Task: estimate the DFT (PBEsol) result for a neutral Ir vacancy in IrCu [P-6m2] (36-atom cell, Ir-rich).
Answer: formation enthalpy 1.70 eV

Q: What does SevenNet-0 (machine-learned potential) give for a neutral vacant Sc site (VSc) (site 2 of 3) in Sc5In2N7 [C2/m, #12] (42 atoms per supercell, pure elements as reference)?
A: The formation enthalpy is 6.26 eV.

Task: estimate the DFT (PBEsol) result for a neutral vacant O site (VO) (site 4 of 4) in MgZn2O3 [Pmm2, #25] (24 atoms per supercell, pure elements as reference).
Answer: formation enthalpy 4.89 eV

Task: estimate the PET-MAD-S 1.6 (machine-learned potential) result for a neutral Ga-on-Sc antisite defect (GaSc) (site 2 of 2) in Sc3GaN4 [P4/mmm, #123] (32 atoms per supercell, pure elements as reference).
Answer: formation enthalpy 4.39 eV

Q: What does r2SCAN+rVV10 give for a neutral H interstitial in CdHgTe2 [P3m1] (36-atom cell, from the pure elements) (remark: doubtful: it includes the strain energy of another functional's geometry)?
A: The formation enthalpy is 1.55 eV.

Task: estimate the r2SCAN+D3(BJ) result for a neutral vacant S site (Va_S) (next to 3 Mo) in MoVS4 [P-6m2, #187] (24 atoms per supercell, pure elements as reference) (remark: doubtful: it includes the strain energy of another functional's geometry).
Answer: formation enthalpy 3.26 eV

Q: What does DFT (PBEsol) give for a neutral vacant N site (VN) in dibarium nitride (Ba2N) [R-3m, #166] (supercell size: 36 atoms, chemical potential limit: Ba-rich)?
A: The formation enthalpy is 0.52 eV.

Task: estimate the DFT (PBEsol) result for neutral interstitial H (H_i) in NiAl7 [C2/m, #12] (32 atoms per supercell, pure elements as reference).
Answer: formation enthalpy 0.50 eV

Q: What does SevenNet-0 (machine-learned potential) give for a neutral vacant Ti site (VTi) (site 2 of 3) in ZrTi3O8 [Cm, #8] (36 atoms per supercell, pure elements as reference)?
A: The formation enthalpy is 12.96 eV.

Task: estimate the DFT-LDA result for a neutral vacant S site (VS) (site 1 of 4) in HfSnS4 [P3m1, #156] (24 atoms per supercell, pure elements as reference) (remark: doubtful: it includes the strain energy of another functional's geometry).
Answer: formation enthalpy 1.86 eV

Q: What does r2SCAN meta-GGA give for a neutral Nb-on-Ti antisite (next to 8 Si and 4 Ti) in NbTi3Si4 [Pmmm] (32-atom cell, from the pure elements)?
A: The formation enthalpy is 0.34 eV.

Task: estimate the PET-OMat-S (machine-learned potential) result for a neutral vacant Cd site (VCd) in cubic cadmium(II) telluride (supercell size: 32 atoms, chemical potential limit: Cd-rich).
Answer: formation enthalpy 2.31 eV

Task: estimate the SevenNet-l3i5+D3(BJ) (machine-learned potential) result for neutral interstitial Li (Li_i) in wurtzite aluminium nitride (supercell size: 36 atoms, chemical potential limit: Al-rich).
Answer: formation enthalpy 1.84 eV

Task: estimate the SCAN result for neutral interstitial Li (Li_i) in SrMg2FeH8 [P-3m1, #164] (36 atoms per supercell, pure elements as reference) (remark: doubtful: it includes the strain energy of another functional's geometry).
Answer: formation enthalpy 1.05 eV

Task: estimate the revPBE result for neutral interstitial B (B_i) in molybdenum tetraboride (MoB4) [Immm, #71] (supercell size: 25 atoms, chemical potential limit: Mo-rich) (remark: doubtful: it includes the strain energy of another functional's geometry).
Answer: formation enthalpy 3.11 eV

Task: estimate the r2SCAN meta-GGA result for a neutral vacant Pt site (VPt) (next to 2 Ge and 4 Si) in Pt2GeSi [Pmma, #51] (32 atoms per supercell, pure elements as reference) (remark: doubtful: it includes the strain energy of another functional's geometry).
Answer: formation enthalpy 2.00 eV

Q: What does DFT (PBEsol) give for a neutral vacant In site (VIn) in Ag6InSn [P4/mmm, #123] (32 atoms per supercell, pure elements as reference)?
A: The formation enthalpy is 1.10 eV.

Q: What does DFT (PBEsol) give for a neutral Te-on-In antisite in InTe [Fm-3m] (32-atom cell, Te-rich)?
A: The formation enthalpy is 0.23 eV.

Q: What does DFT (PBEsol) give for a neutral vacant Cl site (VCl) in cesium dichloroiodate (CsICl2) [R-3m, #166] (32 atoms per supercell, pure elements as reference) (remark: doubtful: it includes the strain energy of another functional's geometry)?
A: The formation enthalpy is 2.01 eV.

Q: What does DFT (PBEsol) give for a neutral Ta vacancy in TaSiC2 [P63mc] (32-atom cell, from the pure elements)?
A: The formation enthalpy is 3.82 eV.

Task: estimate the PET-OMat-S (machine-learned potential) result for a neutral Ge vacancy in GeSi2 [Imm2] (30-atom cell, Si-rich).
Answer: formation enthalpy 3.58 eV

Q: What does r2SCAN meta-GGA give for a neutral vacant As site (VAs) (site 2 of 4) in GaAl7As4Sb4 [P1, #1] (32 atoms per supercell, pure elements as reference)?
A: The formation enthalpy is 3.78 eV.

Task: estimate the SevenNet-0 (machine-learned potential) result for a neutral vacant C site (VC) (site 6 of 8) in TiSiC2 [P3m1, #156] (48 atoms per supercell, pure elements as reference).
Answer: formation enthalpy 1.00 eV

Task: estimate the DFT-LDA result for a neutral vacant O site (VO) (site 2 of 4) in HfSnGe2O8 [Cmm2, #35] (24 atoms per supercell, pure elements as reference) (remark: doubtful: it includes the strain energy of another functional's geometry).
Answer: formation enthalpy 4.80 eV